{"compound": "InGaZnO4 (amorphous, low density, 5.53 g/cm³)", "system": "Zn atom (neighbours O at 1.91, 1.97, 1.97 and 2.07 Å; nearest metal In at 2.93 Å; 2.52 Å from the defect) at interstitial H (charge +1; as a hydroxyl; nearest metals Zn at 2.5 Å, Ga at 2.7 Å, In at 2.8 Å, Zn at 2.9 Å and Zn at 3.0 Å)", "method": "DFT (r2SCAN)", "remark": "such values missed their lab check; a learned potential made the glass", "⁶⁷Zn quadrupole coupling C_Q (eQV_zz/h) [MHz]": 22.2, "asymmetry parameter η of the electric field gradient tensor": 0.42}